| Compound | Space group | Case | Method | Remark | Ionization potential (IP) [eV] |
|---|---|---|---|---|---|
| Ag8GeS6 (100) | Pna2_1 | - | r2SCAN meta-GGA | - | 5.53 |
| BaNd2Ir2H12Te | P21/m | (001) surface | r2SCAN meta-GGA | 4f levels left out | 4.09 |
| MgScInS4 (110) | P4_122 | - | r2SCAN+rVV10 | - | 6.36 |
| PdS2 (palladium disulfide) | Pbca | (001) slab | r2SCAN+rVV10 | - | 5.24 |
| BeSb2O6 (103) | P4_2/mnm | - | r2SCAN meta-GGA | - | 8.45 |
| Ta2O5 | C2/c | (101) surface | r2SCAN meta-GGA | - | 9.18 |
| ordered Cd0.5Zn0.5Te (120) | Pna2_1 | - | r2SCAN+rVV10 | - | 5.47 |
| Tl4Sr5O7 | P21/m | (001) surface | r2SCAN meta-GGA | - | 5.30 |